DFT results

[PBEsol + Landauer transport] the B20 CoSi(001) / about 10 Å of melt-quenched TaN / B20 CoSi(001) junction, the lowest in energy of 3 small samples, listed from the bottom up, close-packed rows parallel (remark: the same calculation in r2SCAN missed its lab check on sharp joins of pure metals; a learned potential made the glass; sensitive to the cell, as the crystal has few channels; its magnetic state is unsure): spin-up RA product = 112 fΩ m², AR_↓ = 112 fΩ m²
[r²SCAN + Landauer transport] Mn at the (10-12)[1-210] symmetric tilt grain boundary in hcp Ru, substituting for Ru, 5.84 solute atoms per nm² (remark: this method missed its lab check on pure metals' clean boundaries; the functionals differ widely on the added resistance; what a magnetic solute adds depends strongly on the functional; the functionals differ on the solute's moment; may not be converged): spin-up RA product = 1.08 fΩ m², AR_↓ = 1.15 fΩ m²
[PBEsol + Landauer transport] hcp Ru(0001) / 14.3 O atoms per nm² / CsCl-type RuAl(110) junction, stack given from the bottom up, 15/8 in-plane cell matching, maximum strain 2%, parallel close-packed rows (remark: the same calculation in r2SCAN missed its lab check on sharp joins of pure metals; an idealized interface; may not be converged; its magnetic state is unsure; a lower structure may exist): spin-up RA product = 4.52 fΩ m², AR_↓ = 4.52 fΩ m²
[r²SCAN + Landauer transport] Ru-doped Σ5 (310)[001] symmetric tilt grain boundary in fcc Cu, Cu-site substitution, solute areal density 1.24 nm⁻² (remark: this method missed its lab check on pure metals' clean boundaries; what a magnetic solute adds depends strongly on the functional; the functionals differ on the solute's moment; may not be converged): spin-up RA product = 0.419 fΩ m², AR_↓ = 0.678 fΩ m²
[r²SCAN + Landauer transport] L12 Al3Sc Σ5 (210)[001] STGB containing Mn substituted for Al, solute coverage of 2.68 nm⁻² (remark: this method missed its lab check on pure metals' clean boundaries; what a magnetic solute adds depends strongly on the functional; may not be converged): spin-up RA product = 5.52 fΩ m², AR_↓ = 3.91 fΩ m²
[LDA + Landauer transport] interface between fcc Cu(111) and CsCl-type RuAl(110), stacking from bottom to top, 12:5 coincidence cell, strain ≤ 1.9%, close-packed rows rotated by 5° from one crystal to the next (remark: the same calculation in r2SCAN missed its lab check on sharp joins of pure metals; an idealized interface; its magnetic state is unsure): spin-up RA product = 1.95 fΩ m², AR_↓ = 1.95 fΩ m²
[r²SCAN + Landauer transport] (21-34) twinning boundary in Ti (hcp) (remark: this method missed its lab check): spin-up RA product = 4.10 fΩ m², AR_↓ = 4.82 fΩ m²
[r²SCAN + Landauer transport] the D513 Ni2Al3(11-20) / 7 atomic planes of N-terminated rock-salt TiN(111) / D513 Ni2Al3(11-20) junction, listed from the bottom up, matched at 3:14:3 surface cells, strained by up to 4.1%, each crystal's close-packed rows turned from the last one's by 17° then 17° (remark: this method missed its lab check on sharp joins of pure metals; an idealized interface; it has moments that may be an artifact; a lower structure may exist): spin-up RA product = 13.4 fΩ m², AR_↓ = 13.6 fΩ m²
[r²SCAN + Landauer transport] Mn substituting for Al at the Σ5 (310)[001] symmetric tilt grain boundary in CsCl-type RuAl, 3.55 solute atoms per nm² (remark: this method missed its lab check on pure metals' clean boundaries; what a magnetic solute adds depends strongly on the functional; may not be converged): spin-up RA product = 5.02 fΩ m², AR_↓ = 4.94 fΩ m²
[PBEsol + Landauer transport] B20 CoSi(001) / 7 atomic planes of N-terminated rock-salt TiN(111) / B20 CoSi(001) junction, lowest layer named first, shared in-plane supercell holding 5:12:5 surface cells, peak strain 2.4%, angle between close-packed rows across the lower interface 7°, across the upper 7° (remark: the same calculation in r2SCAN missed its lab check on sharp joins of pure metals; an idealized interface; may not be converged; sensitive to the cell, as the crystal has few channels; its magnetic state is unsure): spin-up RA product = 71.8 fΩ m², AR_↓ = 67.1 fΩ m²
[PBEsol + Landauer transport] bcc-Mo(110)/Ti2ON/bcc-Mo(110) with a roughly 10 Å melt-quenched Ti2ON layer, lowest total energy among 3 small samples, stack order bottom → top, close-packed rows aligned parallel (remark: the same calculation in r2SCAN missed its lab check on sharp joins of pure metals; a learned potential made the glass; its magnetic state is unsure): spin-up RA product = 7.54 fΩ m², AR_↓ = 7.54 fΩ m²
[LDA + Landauer transport] B20 CoSi(001)/O/B20 CoSi(001) junction with 2.6 O atoms/nm², stack order bottom → top, close-packed rows ∥ (remark: the same calculation in r2SCAN missed its lab check on sharp joins of pure metals; an idealized interface; may not be converged; sensitive to the cell, as the crystal has few channels; its magnetic state is unsure): spin-up RA product = 40.2 fΩ m², AR_↓ = 46.1 fΩ m²
[PBEsol + Landauer transport] Mn at the Σ3 (111)[1-10] symmetric tilt grain boundary in bcc Mo, Mo-site substitution, solute areal density 2.91 nm⁻² (remark: the same calculation in r2SCAN missed its lab check on pure metals' clean boundaries; what a magnetic solute adds depends strongly on the functional; the functionals differ on the solute's moment; may not be converged; its magnetic state is unsure): spin-up RA product = 1.64 fΩ m², AR_↓ = 1.64 fΩ m²
[LDA + Landauer transport] the CsCl-type NiAl(110) / 12.1 N atoms per nm² / CsCl-type NiAl(110) junction, listed from the bottom up, close-packed rows parallel (remark: the same calculation in r2SCAN missed its lab check on sharp joins of pure metals; an idealized interface; its magnetic state is unsure; a lower structure may exist): spin-up RA product = 6.10 fΩ m², AR_↓ = 6.10 fΩ m²
[PBEsol + Landauer transport] Co-doped Σ5 (310)[001] symmetric tilt grain boundary in fcc Rh, Rh-site substitution, solute areal density 4.38 nm⁻² (remark: the same calculation in r2SCAN missed its lab check on pure metals' clean boundaries; the solute changed the boundary's structure; the functionals differ widely on the added resistance; what a magnetic solute adds depends strongly on the functional; may not be converged): spin-up RA product = 1.04 fΩ m², AR_↓ = 0.995 fΩ m²
[LDA + Landauer transport] (0001) hcp Ti/(110) bcc W heterojunction, stack given from the bottom up, 14/15 in-plane cell matching, maximum strain 1%, parallel close-packed rows (remark: the same calculation in r2SCAN missed its lab check; an idealized interface; may not be converged; its magnetic state is unsure): spin-up RA product = 5.39 fΩ m², AR_↓ = 5.39 fΩ m²
[LDA + Landauer transport] (21-31) boundary between twin-related grains of AlB2-type TiB2 (remark: the same calculation in r2SCAN missed its lab check on pure metals' clean boundaries; its magnetic state is unsure): spin-up RA product = 9.61 fΩ m², AR_↓ = 9.61 fΩ m²
[r²SCAN + Landauer transport] substitutional Co on the Si site at the (112)[1-10] symmetric tilt grain boundary of C11b MoSi2, solute coverage of 1.22 nm⁻² (remark: this method missed its lab check on pure metals' clean boundaries; what a magnetic solute adds depends strongly on the functional; the functionals differ on the solute's moment; may not be converged; sensitive to the cell, as the crystal has few channels): spin-up RA product = 46.7 fΩ m², AR_↓ = 98.6 fΩ m²
[PBEsol + Landauer transport] (33-62) boundary between twin-related grains of WC-type TaN (remark: the same calculation in r2SCAN missed its lab check on pure metals' clean boundaries; sensitive to the cell, as the crystal has few channels): spin-up RA product = 81.8 fΩ m², AR_↓ = 85.9 fΩ m²